| crystal | symmetry | case | functional | result |
|---|---|---|---|---|
| intermetallic RhCu5 | R32 | - | DFT (PBEsol) | electronic density of states near the Fermi level (within about 0.4 eV) 0.546 states/eV per atom |
| SrNiAs2 | C2/c | - | HISS | electronic density of states near the Fermi level (within about 0.4 eV) 0.281 states/eV per atom |
| strontium lanthanum platinum phosphide SrLaPt2P2 | P63/mmc | - | DFT (PBEsol) | electronic density of states near the Fermi level (within about 0.4 eV) 0.364 states/eV per atom |
| hafnium titanium nitride HfTi2N | Cmmm | - | DFT-LDA | electronic density of states near the Fermi level (within about 0.4 eV) 0.572 states/eV per atom |
| intermetallic TaIrCoAl | P4mm | neutral aluminum vacancy (V_Al), simulation box of 32 atoms | hybrid DFT (HSE06) | electronic density of states near the Fermi level (within about 0.4 eV) 0.503 states/eV per atom |
| Cr3Si-type triniobium aluminide | - | - | MS-B86bl | electronic density of states near the Fermi level (within about 0.4 eV) 1.264 states/eV per atom |
| strontium lanthanum ruthenium germanide SrLaRu2Ge2 | P4mm | - | HISS | electronic density of states near the Fermi level (within about 0.4 eV) 0.487 states/eV per atom |
| Co3SiGe2 | P-3m1 | - | DFT-LDA | electronic density of states near the Fermi level (within about 0.4 eV) 0.783 states/eV per atom; spin polarization around the Fermi energy -27.71 %; max. atomic spin moment ms 0.530 Bohr magnetons |
| Pd3In | Pm-3m | Ta substituting for In, 1 in 8 | hybrid DFT (HSE06) | electronic density of states near the Fermi level (within about 0.4 eV) 0.418 states/eV per atom |
| titanium niobium gallium boride Ti4Nb12GaB15 | Fmm2 | - | DFT (PBEsol) | electronic density of states near the Fermi level (within about 0.4 eV) 0.306 states/eV per atom |
| Au4In5Sn3 | Fmm2 | neutral In vacancy (site 1 of 3), 24-atom cell | SOGGA | electronic density of states near the Fermi level (within about 0.4 eV) 0.350 states/eV per atom |
| intermetallic Nb3Au2 | I4/mmm | ruthenium atom occupying a niobium lattice site (Ru_Nb) (next to 2 Au and 12 Nb), substituted fraction x = 1/15 | r2SCAN+SOC | electronic density of states near the Fermi level (within about 0.4 eV) 0.611 states/eV per atom |